Calculated properties

DFT (PBEsol) run on ordered InTe0.5S0.5 (P4/mbm) finished: energy difference ΔE with respect to the Fmmm ordered configuration = -20.64 meV per atom
DFT (PBE) run on Sc3InN4 (C2/c) finished: energy difference ΔE with respect to the Fmmm ordered configuration = -7.755 meV per atom